formula	symmetry	case	method	remark	E_surf [J m⁻²]
orthorhombic WPt5 (100) surface	Cmmm, no. 65	thickness t = 3.9 Å	DFT (PBEsol)	-	2.4
rhombohedral Ga5N2PAs2 (11-20) surface	R3m, no. 160	thickness t = 5.5 Å	DFT (PBEsol)	doubtful: the cell's symmetry or starting geometry may have kept it from a lower structure	0.6